glassy HfF4, ligand transfer F* + BCl3 → Cl* + BFCl2, which hands Cl to a top Hf atom (originally bonded to 6 F), cell area 1.39 nm²
functional: HSE06-D3(BJ)//r2SCAN+rVV10
remark: r2SCAN+rVV10 missed its lab check on barriers; a lower path may exist; much of the barrier may be the way back from a partly reacted state; one site of one small amorphous model
transition-state energy relative to the separated reactants: -0.31 eV
reverse barrier from the adsorbed products: 0.34 eV
highest overall barrier between any state and a later state, with the desorption step counted: 0.21 eV

amorphous HfO2 with 6.7 OH per nm², reaction O-H* + Ru(tmm)(CO)3 → O-Ru(CO)3(tmm·H)* (Ru(tmm)(CO)3 = tricarbonyl(trimethylenemethane)ruthenium) at a full inhibitor layer of aniline (bound by aniline + OH* → C6H6N* + H2O; 4.2 per nm²), less one molecule per cell,, 1.19 nm² cell, gas at 10 Pa
functional: transition-state theory on HSE06-D3(BJ)//r2SCAN+rVV10
remark: not checked against measurements; one patch of a glass that a learned potential made; the product can fall back, so it assumes a further step that takes 1 s; with estimated vibrations
base-10 logarithm of the per-site net rate in s⁻¹ at 150 °C, assuming no competing reactions: -33.4
base-10 logarithm of the per-site net rate in s⁻¹ at 250 °C, assuming no competing reactions: -28.1
base-10 logarithm of the per-site net rate in s⁻¹ at 350 °C, assuming no competing reactions: -25.8

amorphous indium gallium zinc oxide with an atomic ratio of In:Ga:Zn = 2:1:1, O atom (bonded to 1 In, 1 Ga and 1 Zn; 2.46 Å from the defect) at interstitial H (charge -1; as H on metal; nearest metals Zn at 1.5 Å, Ga at 2.1 Å, In at 2.6 Å, In at 3.2 Å and Ga at 3.5 Å)
functional: r2SCAN meta-GGA
remark: not checked against measurements; a learned potential made the glass; usually not the lowest form at this charge; without the cell's charged background, about 0.2 eV higher per unit of positive charge; with the core hole its sign may differ
O 1s XPS binding energy shift (initial-state approximation) referenced to the mean of all O sites in the defect-free film: -0.13 eV
defect-induced initial-state shift in the O 1s binding energy of the same atom: -0.19 eV

H-covered Si(001)-2×1, with one Sn atom as the first atom's partner in its dimer, reaction H* + H* → H2(g) (recombinative desorption) at neighbouring atoms of two dimers in one row (Si-H and Si-H), 2.36 nm² cell
functional: r2SCAN+rVV10
zero-point correction to the activation barrier: -0.10 eV
ΔZPE of reaction (to separated products): -0.16 eV

bulk solid Cr(C6H6)2, molecular crystal, space group Pa-3, 4 formula units per primitive cell
functional: rev-vdW-DF2
remark: this method missed its lab check on differences between like compounds; this functional's sublimation energies depend on the pseudopotentials
electronic sublimation energy (no vibrational corrections): 94.2 kJ/mol
ΔH_sub(298 K): 89.3 kJ/mol
energy required to separate the crystal into isolated molecules frozen at their crystal geometry: 94.9 kJ/mol
single-molecule energy change on optimisation in vacuo from the solid-state geometry: -0.8 kJ/mol

reaction Hhfac* → hfac* + H* on Cu(111), Hhfac: hexafluoroacetylacetone (enol), hfac: hexafluoroacetylacetonate
functional: r2SCAN+rVV10//rev-vdW-DF2
remark: not checked against measurements
energy change of the surface reaction, each species adsorbed on its own: -0.54 eV

the reaction PtCl(CO)* → PtCl* + CO* on Si-terminated PtSi(011) (axes b < a < c)
functional: harmonic transition-state theory on RPBE//rev-vdW-DF2
log10(k1/s⁻¹), forward step, T = 200 °C: -1.0
log10(k1/s⁻¹), forward step, T = 300 °C: 1.4
log10(k1/s⁻¹), forward step, T = 400 °C: 3.2
common logarithm of the rate constant of the back reaction in s⁻¹ per site, at 300 °C and unit coverages: 9.0

In2O3 in the amorphous phase, O atom (bonded to 4 In; 2.64 Å from the defect) at an O vacancy holding one H (charge +1; as H on metal; the missing O was bonded to 3 In; nearest metals In at 1.9 Å, In at 2.3 Å, In at 2.4 Å, In at 3.4 Å and In at 4.0 Å)
functional: r2SCAN meta-GGA
remark: not checked against measurements; a learned potential made the glass; without the cell's charged background, about 0.2 eV higher per unit of positive charge; with the core hole its sign may differ
O 1s XPS binding energy shift (initial-state approximation) referenced to the mean of all O sites in the defect-free film: 0.09 eV
defect-induced initial-state shift in the O 1s binding energy of the same atom: 0.45 eV

Hf-doped InGaZnO4 (R3m, 6.25% of Ga sites, 7.7×10²⁰ cm⁻³), gallium and zinc occupying different crystal layers, neutral dopant superlattice, r2SCAN cell parameters of the undoped host, SOC excluded
functional: LAK on r2SCAN geometries
remark: not checked against measurements
electron Fermi energy (EF − Ec) with the donors replaced by host atoms and their electrons compensated by jellium: 0.973 eV

decomposition of surface-bound Si3H8 to SiH3SiH2* and SiH3* on Ru/Si-terminated CsCl-type RuSi (110)
functional: RPBE//rev-vdW-DF2
remark: the barrier may be too low, as DFT didn't follow the whole path; it probably has a faster way to split
ETS relative to the gas-phase reactant: -1.23 eV

amorphous indium gallium zinc oxide with an atomic ratio of In:Ga:Zn = 1:4:1, O atom (bonded to 2 In and 1 Ga; 3.02 Å from the defect) at interstitial H (charge +1; as a hydroxyl; nearest metals Ga at 2.5 Å, In at 2.7 Å, Ga at 2.8 Å, In at 3.1 Å and Ga at 3.2 Å)
functional: r2SCAN meta-GGA
remark: such values missed their lab check; a learned potential made the glass
¹⁷O QCC (C_Q): 4.46 MHz
quadrupole asymmetry parameter η: 0.36

Si (No. 227), under uniaxial strain perpendicular to (100), in-plane lattice parameters fixed
functional: r2SCAN meta-GGA
minimum acoustic wave modulus ρv_min² (27% strain in tension): 13.1 GPa

thermal atomic layer deposition of TiSi2 from Ti(C6H6)2 and then SiH3N(CH3)2 on the silicon-terminated C54-TiSi2(111) surface, doses: 10 Pa for 2 s then 100 Pa for 10 s, with 5 s purges
functional: a mean-field microkinetic model on r2SCAN+rVV10//rev-vdW-DF2 (worse than guessing on published processes)
remark: this model missed its lab check; the model has no sink for the precursor's carbon, so any that stays limits growth; saturation is unsure, as dense layers rebuild the surface; no growth of TiSi2, with solid SiC favoured; that may be false, as this functional puts deposition too far uphill
net Si deposition per ALD cycle at 300 °C: 0.00 atoms/nm²
net Ti deposition per ALD cycle at 300 °C: 0.00 atoms/nm²

gas-phase reaction Co(MeCp)2 + H2 → Co(MeCp)H + MeCpH
functional: transition-state theory on CCSD(T)//PBE0-D3(BJ)
remark: not checked against measurements; the saddle lies below the separated products; a ground state's spin is unsure; a large T1 diagnostic; the products need a change of spin; oxidative addition wasn't searched
log10 k_eff (s⁻¹) per molecule at 100 Pa co-reactant pressure and 200 °C: -13.7
log10 k_eff (s⁻¹) per molecule at 100 Pa co-reactant pressure and 300 °C: -10.6
log10 k_eff (s⁻¹) per molecule at 100 Pa co-reactant pressure and 400 °C: -8.4

β-Si3N4 (P63/m), P on Si's site next to a vacancy of N, charge -3, spin 1/2, on the N site with 3 Si at a mean 1.74 Å, about Cs symmetry, nucleus: Si with 4 N at 1.72 to 1.74 Å, 4.52 Å from the atom with the most spin, mean of 2 alike
functional: r2SCAN on HSE06 geometries
remark: its atoms moved far from the named sites
∫(ρ↑ − ρ↓) dV over the atom's Voronoi cell: 0.006 electrons

aqueous-phase attack of the OH⁻ ion that cleaves the Si–N bond of Si(NH2)3-NHSiF3 (a cluster representing silicon nitride), 3 added explicit waters, c(etchant) = 1 mol/L, along the associative path
functional: ωB97M-V/C-PCM//B3LYP-D4
remark: this method missed its lab check; the change with temperature is unreliable; ωB97M-V's Si-N barriers are far below those from measured etch rates
log10 of the reaction rate per bond in 1/s from the Eyring equation at 80 °C with 1 M etchant: 0.4

free-standing α-Al2O3(0001) slab (corundum, R-3c) with 8 cation layers, 4.8 × 4.8 × 13.0 Å cell setting, surface peroxide formed by adding 1 O per face per 20 Å² cell
functional: one-shot HSE06 on r2SCAN+rVV10 orbitals and geometries
remark: not checked against measurements; the k-mesh can miss a band edge
ionisation energy (mean of both faces): 8.10 eV
E_vac − E_CBM averaged over both faces: 2.13 eV
theoretical band gap Eg (counting any surface states): 5.98 eV

ZrO2 (polar orthorhombic Pca2₁) doped with Lu on 6.25% of the cation sublattice and charge-balanced by vacancies on 1.56% of O sites, (111) film with εxx = εyy = -2% in the film plane, one quasirandom Zr30Lu2O63 supercell, monodomain, index 1 for the long axis, index 3 for the polarization direction relative to fluorite
functional: DFT-LDA
remark: not checked against measurements
C11: 416 GPa
C22: 395 GPa
C33: 375 GPa
C23: 141 GPa
C13: 155 GPa
C12: 193 GPa

amorphous In-Ga-Zn oxide (In:Ga:Zn = 2:2:1), O atom (neighbours Zn at 1.91 Å (which has 4 O), In at 2.14 Å (6 O), In at 2.18 Å (5 O), In at 2.25 Å (6 O)), defect-free, quenched sample 1
functional: r2SCAN ΔSCF
remark: not checked against measurements; a learned potential made the glass
O 1s BE shift vs. mean O BE of the defect-free film: -0.49 eV

gaseous ZrF4(NH3)
functional: PBE0-D3(BJ)
d(Zr-F), centre to ligand: 1.915 Å
d(Zr-N), centre to ligand: 2.458 Å
IAO partial charge of the central Zr atom: 1.93 e
Bader charge of the central Zr atom: 2.79 e

a-In-Ga-Zn-O with an In:Ga:Zn atomic ratio of 4:2:3
functional: r2SCAN meta-GGA
remark: a learned potential made the glass
mean number of nearest neighbours around O: 3.57

reaction SiF* → F* + Si* on Mo/Si-terminated tetragonal MoSi2(110)
functional: optB88-vdW//rev-vdW-DF2
remark: the same calculation in rev-vdW-DF2 missed its lab check
intrinsic activation energy of the surface step, from the adsorbed reactant: 0.69 eV

amorphous Ga-Zn mixed oxide with a molar Ga-to-Zn ratio of 2:1, Ga atom (bonded to 5 O at 1.90 to 1.99 Å), sample 1, generated by quenching, no defect introduced
functional: HSE06 on r2SCAN geometries
remark: such values missed their lab check; a learned potential made the glass
⁷¹Ga NMR quadrupolar coupling parameter C_Q: -14.8 MHz

gas-phase reaction Si(CH3)3(N(CH3)2) + Si(O)(OSiH3)3 → Si(CH2)(CH3)2(N(CH3)2) + Si(OH)(OSiH3)3, second reactant: a molecular model of a non-bridging oxygen, which is an Si-O radical; surface modeled: silica
functional: PW6B95-D3(BJ)//ωB97X-D3(BJ)
remark: not checked against measurements
ΔHr(T = 298 K): -80.3 kJ/mol

CoCp2 adsorbed on 4H-SiC(0001), with one OH on each top Si atom, coverage 1.02 per nm², intact
functional: r2SCAN+rVV10
remark: the gap nearly closes, so it's sensitive to the cell and method; an idealized termination
shortest non-bonded adsorbate H to surface O distance: 2.40 Å
largest Co-C bond length change upon adsorption: -0.053 Å
largest-magnitude change in C-C bond length on adsorption (signed): 0.028 Å

single interstitial Cu atom in a-SiO2, EF at midgap
functional: HSE06 on r2SCAN geometries
remark: not checked against measurements; a learned potential made the glass
ground-state charge state: 1 e

first-order saddle point on the gas-phase potential energy surface for MoCl5 + SiH(OSiH3)3 → MoHCl4 + SiCl(OSiH3)3, doublet path; second reactant: a molecular model of a hydride; surface modeled: silica
functional: ωB97X-D3(BJ)
breaking molybdenum–chlorine bond distance: 2.50 Å
Mayer bond order of the breaking Mo–Cl bond: 0.63
breaking silicon–hydrogen bond distance: 1.66 Å
Mayer bond order of the breaking Si–H bond: 0.32
Mo-H distance (forming bond): 1.72 Å
BO_Mayer(Mo–H) of the forming bond: 0.55

free pair of neutral magnesium and arsenic atoms, lowest electronic state found, relative to the separated-atom limit
functional: scalar-relativistic LDA
remark: not checked against measurements
interatomic potential at 0.5 Å: 793.6 eV
interatomic potential at 0.6 Å: 465.1 eV
interatomic potential at 0.7 Å: 272.6 eV
interatomic potential at 0.8 Å: 161.5 eV
interatomic potential at 0.9 Å: 99.24 eV
interatomic potential at 1 Å: 63.65 eV

amorphous In-Ga mixed oxide with a molar In-to-Ga ratio of 1:1, O atom (bonded to 3 In and 1 Ga; 3.06 Å from the defect) at interstitial H (charge -1; as H on metal; nearest metals In at 1.8 Å, Ga at 2.1 Å, In at 2.3 Å, Ga at 3.3 Å and In at 3.4 Å)
functional: r2SCAN meta-GGA
remark: such values missed their lab check; a learned potential made the glass; usually not the lowest form at this charge; the sign means little, as η is near 1
¹⁷O QCC (C_Q): 1.70 MHz
quadrupole asymmetry parameter η: 0.99

the reaction cyclo[CH2CH2CH2CH2CH]* → cyclo[CH2CH2CH2CHCH]* + H* on Si/Ti-terminated Ti5Si3(0001)
functional: r2SCAN+rVV10//rev-vdW-DF2
remark: the same calculation in rev-vdW-DF2 missed its lab check; run without spin, with rev-vdW-DF2's change with spin added; the program warned about an electronic state
intrinsic activation energy of the surface step, from the adsorbed reactant: 0.90 eV

V_Ta in a-Ru50Ta50, site-averaged
functional: r2SCAN meta-GGA
remark: not checked against measurements; a learned potential made the glass; only 2 sites gave a value; sites were chosen for an easy hop of the host's atom
vacancy migration barrier via a neighboring Ta atom: 0.83 eV

dissociation of adsorbed MoNF4 into adsorbed MoNF3 and F on Mo/N-terminated β-Mo2N(001)
functional: RPBE//rev-vdW-DF2
remark: this method puts whole depositions too far uphill
energy change of the surface reaction, each species adsorbed on its own: -0.49 eV